DFT results

We ran r2SCAN+rVV10 on Au3InBi2 [Cmcm] and found that its formation energy per atom is -0.1 eV atom⁻¹.

We ran G0W0@r2SCAN (with r2SCAN's spin-orbit coupling added) on rhombohedral Mg₃In₂Se₆ [R-3m, rhombohedral] and found that its calculated lowest direct G₀W₀ quasiparticle gap including SOC is 1.95 eV and its calculated difference between the direct and fundamental band gaps (G0W0+SOC) is 0.00 eV.

We ran r2SCAN+U+rVV10 on tetragonal Cs₂MnCl₄ [I4/mmm, tetragonal] and found that its calculated density is 3.51 g cm⁻³ and its E_hull (compound itself excluded from the hull) is -3 meV/atom.

When monoclinic YIn₇Si₈O₂₈ [C2, monoclinic] is calculated with r2SCANh, the calculated E_gap is 4.8 eV.

When orthorhombic Er₂ZnS₄ [Pnma, orthorhombic] is calculated with r2SCAN+rVV10, the formation energy per atom is -2.0 eV atom⁻¹.

We ran r2SCAN meta-GGA on orthorhombic RaNb₂O₆ [Pbam, orthorhombic] and found that its mean atomic volume is 14 Å^3/atom.

We ran r2SCAN+rVV10 on rhombohedral PbGe₂I₆ [R-3, rhombohedral] and found that its incompressibility is 17 GPa.

We ran r2SCAN+U on orthorhombic ZnMn₁₁O₁₆ [C222, orthorhombic] and found that its mean atomic volume is 11 Å^3/atom.

When Mn11Sn8 [Pnma] is calculated with r2SCAN meta-GGA, the shear modulus is 25 GPa and the Young's modulus is 62 GPa.

We ran r2SCAN meta-GGA on the (114) surface of LaCuSbO [P4/nmm] and found that its E_vac − E_F is 3.7 eV.

When rhombohedral MoF₃ [R-3c, rhombohedral] is calculated with r2SCAN+rVV10, the net magnetic moment μ is 0.0 μB per atom.

When orthorhombic BeIn₂GeN₄ [Pmn2₁, orthorhombic] is calculated with r2SCAN+rVV10, the calculated density is 6.32 g cm⁻³, the E_hull (compound itself excluded from the hull) is 87 meV/atom and the atomization energy per atom is 4.46 eV atom⁻¹.

When monoclinic HoTiO₃Cl [C2/m, monoclinic] is calculated with r2SCAN meta-GGA, the calculated density is 5.57 g cm⁻³ and the E_hull (compound itself excluded from the hull) is -20 meV/atom.

When Cs3CoBr5 [I4/mcm] is calculated with r2SCAN+rVV10, the calculated density is 4.21 g cm⁻³, the E_hull (compound itself excluded from the hull) is -1 meV/atom and the atomization energy per atom is 3.26 eV atom⁻¹.

We ran HSE06 hybrid DFT on orthorhombic ThHf₂N₄ [Pnma, orthorhombic] and found that its calculated minimum direct band gap is 1.07 eV and its calculated E_g (with SOC) is 1.06 eV.

When In24GaAl7N32 [P1] is calculated with r2SCANh, the formation energy per atom is -0.4 eV atom⁻¹.

When trigonal InSiS₃ [P-31m, trigonal] is calculated with r2SCAN+rVV10, quasi-harmonic to first order, the average linear CTE at 300 K (r2SCAN) is 11.2 10⁻⁶/K, the mean linear CTE (300–1000 K, r2SCAN) is 11.9 10⁻⁶/K, the thermodynamic Gruneisen parameter γ_th at T = 300 K from the r2SCAN meta-GGA is 0.53, the isochoric temperature derivative of pressure at 300 K from r2SCAN is 0.86 MPa/K, the linear thermal expansion coefficient along the a axis at 300 K (r2SCAN) is 8.3 10⁻⁶/K and the linear thermal expansion coefficient along the b axis at 300 K (r2SCAN) is 8.3 10⁻⁶/K.

We ran r2SCAN meta-GGA on hexagonal Ca₅V₃O₁₃ [P6₃/m, hexagonal] and found that its net magnetic moment μ is 0.0 μB per atom.

We ran r2SCAN meta-GGA on rhombohedral Y₁₆Hf₁₅SbO₅₆ [R-3m, rhombohedral] and found that its formation energy per atom is -3.7 eV atom⁻¹.

We ran r2SCAN meta-GGA on cubic Mn₅Ni₈Ge₃ [Pm-3m, cubic] (elements: metals) and found that its minimum anti-site pair energy is -0.29 eV.

We ran r2SCAN+rVV10 on monoclinic PdSeO₃ [C2/m, monoclinic] and found that its formation energy per atom is -0.7 eV atom⁻¹.

When orthorhombic ordered CuGa₀.₅Al₀.₅Se₂ [P222₁, orthorhombic] is calculated with r2SCAN meta-GGA, the incompressibility is 71 GPa.

We ran r2SCAN meta-GGA on trigonal AcHf₂N₃ [P-3m1, trigonal] and found that its calculated density is 12.37 g cm⁻³, its E_hull (compound itself excluded from the hull) is 28 meV/atom, its atomization energy per atom is 6.79 eV atom⁻¹ and its DOS at the Fermi level is 0.21 per eV per atom.

We ran G0W0@r2SCAN (with r2SCAN's spin-orbit coupling added) on triclinic CsGeTaS₅ [P-1, triclinic] and found that its calculated lowest direct G₀W₀ quasiparticle gap including SOC is 2.92 eV and its calculated difference between the direct and fundamental band gaps (G0W0+SOC) is 0.03 eV.